compound  space group  system  method  result
InAlAs2  P3m1  -1% biaxial strain in the (11-20) plane  PET-OMAD-S (machine-learned potential)  lowest ω_opt(Γ) (< 0 if imaginary) 47.73 1/cm
Zn3Cr  I4/mmm, no. 139  -  DFT (PBEsol)  transverse elastic wave velocity in the polycrystal 2.821 km/s; Debye temperature from elastic wave velocities 392.6 K
HgAuCsS2  Cmme, no. 67  -  MACE-MPA-0 (machine-learned potential)  average volume per atom 32.1 Å³ per atom
ordered KBr0.8I0.2  C2/m, no. 12  in the unit cell of Tl5Br4I  HSE06 hybrid DFT  computed direct band gap 4.933 eV